formula; system; theory; remark; result
HCOOH* → HCOO* + H* on Ru(10-15) precovered with 5.9 C2H5/nm²; slab area 1.35 × 10⁻¹⁴ cm² per cell; harmonic transition-state theory on r²SCAN+rVV10//rev-vdW-DF2; "the same calculation in rev-vdW-DF2 missed its lab check on clean surfaces' barriers; the layer rearranges into a higher form than its reference, and a lower one may exist; the layer has a lower arrangement that the search missed; the search may have missed a lower arrangement of the layer"; "lg(k_fwd/s⁻¹) at 200 °C 12.0; lg(k_fwd/s⁻¹) at 300 °C 12.2; lg(k_fwd/s⁻¹) at 400 °C 12.3"
the reaction SiH4* → SiH3* + H* on Ni/Si-terminated NiSi(111) precovered with 1.3 iPr-amd per nm²; 1.54 nm² cell, iPr-amd: N,N'-diisopropylacetamidinate; harmonic transition-state theory on RPBE//rev-vdW-DF2; "an adsorbed state may be short-lived; no saddle was found on the path; the reactant is unbound in this method, so this means little"; "lg(k_fwd/s⁻¹) at 200 °C 1.8; lg(k_fwd/s⁻¹) at 300 °C 3.4; lg(k_fwd/s⁻¹) at 400 °C 4.6"
the reaction NH3* → NH2* + H* on Ir(100); -; harmonic transition-state theory on rev-vdW-DF2; this method missed its lab check on barriers; "lg(k_fwd/s⁻¹) at 200 °C 2.3; lg(k_fwd/s⁻¹) at 300 °C 4.0; lg(k_fwd/s⁻¹) at 400 °C 5.2; base-10 logarithm of the per-site reverse rate constant in s⁻¹ at 300 °C and unit coverages 1.1; log10 of the reactive sticking coefficient at 300 °C -0.3"
reaction Mo(C6H6)(CO)3* + O* → Mo(CO)3* + cyclo[CH(O)CHCHCHCHCH]* on Mo(110) precovered with 9.1 O per nm²; slab area 1.75 × 10⁻¹⁴ cm² per cell; harmonic transition-state theory on RPBE//rev-vdW-DF2; "the path's real top is probably higher; only an estimate, as no saddle converged; may be too fast, as any rise to the separated fragments isn't counted"; "200 °C forward rate constant per site at unit coverages, log10(k/s⁻¹) -33.2; 300 °C forward rate constant per site at unit coverages, log10(k/s⁻¹) -25.1; 400 °C forward rate constant per site at unit coverages, log10(k/s⁻¹) -19.4"
reaction AlCpI* → Al(Cp)* + I* on Al/Cu-terminated θ-CuAl2(101); -; harmonic transition-state theory on RPBE//rev-vdW-DF2; -; "lg(k_fwd/s⁻¹) at 200 °C 12.6; lg(k_fwd/s⁻¹) at 300 °C 12.6; lg(k_fwd/s⁻¹) at 400 °C 12.6; base-10 logarithm of the per-site reverse rate constant in s⁻¹ at 300 °C and unit coverages 6.7"
CH3N(C)CH2C(CH3)O* + O* -> CH3N(C)CH2C(CH2)O* + OH* on Ni (111); -; harmonic transition-state theory on RPBE//rev-vdW-DF2; the barrier may be too low, as DFT didn't follow the whole path; "200 °C forward rate constant per site at unit coverages, log10(k/s⁻¹) 8.9; 300 °C forward rate constant per site at unit coverages, log10(k/s⁻¹) 9.6; 400 °C forward rate constant per site at unit coverages, log10(k/s⁻¹) 10.2; base-10 logarithm of the per-site reverse rate constant in s⁻¹ at 300 °C and unit coverages 8.7"
reaction cod* → cyclo[CH2CH2CHCHCH2CHCHCH]* + H* on Al/Cu-terminated η2-CuAl(001) (axes b < c < a); cod: 1,5-cyclooctadiene; harmonic transition-state theory on r²SCAN+rVV10//rev-vdW-DF2; the same calculation in rev-vdW-DF2 missed its lab check on barriers; "lg(k_fwd/s⁻¹) at 200 °C 3.6; lg(k_fwd/s⁻¹) at 300 °C 5.1; lg(k_fwd/s⁻¹) at 400 °C 6.2; base-10 logarithm of the per-site reverse rate constant in s⁻¹ at 300 °C and unit coverages 7.0; log10 of the reactive sticking coefficient at 300 °C -1.2"
the reaction CHCCHCO* → CHCCH* + CO* on Al/Ru-terminated RuAl(110); -; harmonic transition-state theory on rev-vdW-DF2; this method missed its lab check on barriers; "lg(k_fwd/s⁻¹) at 200 °C 6.3; lg(k_fwd/s⁻¹) at 300 °C 7.6; lg(k_fwd/s⁻¹) at 400 °C 8.5; base-10 logarithm of the per-site reverse rate constant in s⁻¹ at 300 °C and unit coverages 3.9; log10 of the reactive sticking coefficient at 300 °C 0.0"